Within r2SCAN+SOC, a neutral antimony vacancy (next to 3 Cu) in Ba2PtCuSb2 (P-6m2, no. 187) (relative to the pure elements, supercell of 24 atoms) (remark: doubtful: it includes the strain energy of another functional's geometry) is found to have an E_f of 3.16 eV.
Within r2SCAN, YSbS3 (P21/m, no. 11) is found to have a formation enthalpy of -1.34 eV per atom.
Co2AsTe2 (P63/mmc, no. 194) was studied in r2SCAN+D3(BJ), where its formation enthalpy equals -0.18 eV per atom.
The (10-11) surface plane of Cu2SnP2 (P-3m1, no. 164) (slab thickness = 11.8 Å) was studied in r2SCAN, where its surface energy σ equals 0.53 J/m2.
Within TM, the (10-10) surface plane of NaYTl2Cl6 (R-3, no. 148) (slab thickness = 8.7 Å) (remark: doubtful: it includes the strain energy of another functional's geometry) is found to have a surface energy σ of 0.35 J/m2.
A bromine atom occupying a selenium lattice site (site 3 of 4) in W2RuSe4 (P-1, no. 2) (on 1 of 16 sublattice sites) was studied in r2SCAN, where its lattice constant a equals 6.678 Å, its b-axis lattice constant equals 6.696 Å, its lattice parameter c equals 6.848 Å, its mean dopant–neighbour distance over the 3 closest atoms equals 2.618 Å and its relative change in volume per atom equals -0.137 %.
Within HISS, the (100) surface plane of BaY2NiO5 (Immm, no. 71) (slab thickness = 5.6 Å) (remark: not the ground state) is found to have a maximum spin magnetic moment on a single atom of 1.734 μB.
Within PBEsol, a neutral scandium vacancy in CaScIn6 (P4/mmm, no. 123) (cell size N_atoms = 32) is found to have an average DOS within approximately ±0.4 eV of the Fermi level of 0.488 states/eV per atom.
NaCu3Hg2Ge2S8 (C2, no. 5) was studied in PET-MAD-S 1.6 (machine-learned potential), where its bulk modulus K equals 62 GPa.
Within PBEsol, neutral interstitial fluorine in LiRuF6 (P312, no. 149) (cell size N_atoms = 24) is found to have a calculated ε(lowest unoccupied) − ε(highest occupied) of 0.352 eV.
Within r2SCAN, the (010) surface plane of Y6Bi3TeSe2 (C2/m, no. 12) (slab thickness = 19.2 Å) is found to have a surface energy σ of 0.97 J/m2.
The (11-20) surface of NiCu3 (P-6m2) (5.0 Å film) was studied in HSE06 (remark: doubtful: the cells may be in different spin or electronic states, so their differences needn't come from the stated change), where its average DOS within approximately ±0.2 eV of the Fermi level equals 0.324 states/eV per atom, its electron spin polarization in an energy window around EF equals 8.77 % and its maximum spin magnetic moment on a single atom equals 1.054 μB.
Within LDA, RbSnCl2I (P-1, no. 2) is found to have a calculated energy gap of 1.98 eV.
Within r2SCAN, Ag substituting for Ir in Ba6IrPt2 (R-3) (1 in 4) is found to have a lattice constant a of 7.879 Å, a lattice parameter c of 22.66 Å, a mean dopant–neighbour distance over the 6 closest atoms of 3.344 Å and a relative change in volume per atom of 1.550 %.
The (110) surface of Zr2TiAl (Fm-3m) (4.8 Å film) was studied in TM, where its average DOS within approximately ±0.2 eV of the Fermi level equals 1.515 states/eV per atom, its electron spin polarization in an energy window around EF equals 17.98 % and its maximum spin magnetic moment on a single atom equals 0.959 μB.
Within HSE06, Sn substituting for Au in Nb3Au2 (I4/mmm) (1 in 10) is found to have an average DOS within approximately ±0.4 eV of the Fermi level of 0.450 states/eV per atom.